Simulation summary

- La2Au3Zn6 (P-62m): r2SCAN per-atom electron population of the occupied La(5d) states 2.4, centre of gravity of the occupied La 5d states with respect to the Fermi energy -2.59 eV, per-atom electron population of the occupied La(4f) states 0.2, centre of gravity of the occupied La 4f states with respect to the Fermi energy -1.98 eV, per-atom electron population of the occupied Au(5d) states 9.6, centre of gravity of the occupied Au 5d states with respect to the Fermi energy -5.16 eV
- CsBaPSe4 (P21/m): r2SCAN+rVV10 per-atom electron population of the occupied Cs(5p) states 6.0, occupied Cs 5p band centre relative to the VBM -7.90 eV, per-atom electron population of the occupied Ba(5p) states 6.0, occupied Ba 5p band centre relative to the VBM -12.31 eV, per-atom electron population of the occupied P(3p) states 3.0, per-atom electron population of the occupied Se(4p) states 4.8
- C6H8O6 (P21): r2SCAN+rVV10 per-atom electron population of the occupied C(2p) states 2.3, occupied C 2p band centre relative to the VBM -5.32 eV, per-atom electron population of the occupied H(1s) states 0.6, occupied H 1s band centre relative to the VBM -5.40 eV, per-atom electron population of the occupied O(2p) states 4.6, occupied O 2p band centre relative to the VBM -3.55 eV
- Bi3Ni18AsS16 (I4/mmm): r2SCAN per-atom electron population of the occupied Bi(6s) states 1.9, centre of gravity of the occupied Bi 6s states with respect to the Fermi energy -11.24 eV, per-atom electron population of the occupied Bi(6p) states 2.8, centre of gravity of the occupied Bi 6p states with respect to the Fermi energy -4.15 eV, per-atom electron population of the occupied Ni(3d) states 8.8, centre of gravity of the occupied Ni 3d states with respect to the Fermi energy -2.36 eV